DFT results

With r²SCAN+D3(BJ), we obtain for monoclinic NbSn2PtTe8 [P2/m, #10] a mean distance from the Te site to its 3 nearest neighbours of 2.862 Å.
Calculations on monoclinic AlGaTe2 [Cm, #8] with HSE06+D3 yield a mean distance from the Te site to its 3 nearest neighbours of 2.671 Å.
With r²SCAN+D3(BJ), we obtain for monoclinic Hf2TiTe6 [C2/m, #12] a mean distance from the Te site to its 3 nearest neighbours of 2.841 Å.
With r²SCAN+rVV10, we obtain for monoclinic TaNbPdTe6 [Cm, #8] a mean distance from the Te site to its 3 nearest neighbours of 2.794 Å.
Calculations on monoclinic TiPtTe4 [P2/m, #10] with r²SCAN+D3(BJ) yield a mean distance from the Te site to its 3 nearest neighbours of 2.740 Å.